Calculated properties

At the r²SCAN+rVV10 level, the ZrPt(011) surface (space group Pmma) shows a work function of 3.76 eV. At the r²SCAN level, the fcc Pb(001) surface shows a work function of 3.92 eV. In experiments on Pb (fcc, Fm-3m), the work function is 4.25 eV (photoelectric emission). According to r²SCAN, the ZrPd2(001) surface (space group I4/mmm) has a work function of 4.49 eV. According to r²SCAN+rVV10, the (100) surface of Ba13Pd2Pt5 (space group C2/m) has a work function of 2.47 eV.